Q: What does GFN1-xTB (tight binding) give for In3As2P [No. 36]?
A: The V/N is 28 Å³/atom.

Q: What does rev-vdW-DF2 give for WO2Cl2 (tungsten(VI) dichloride dioxide) [No. 26]?
A: The V/N is 24 Å³/atom.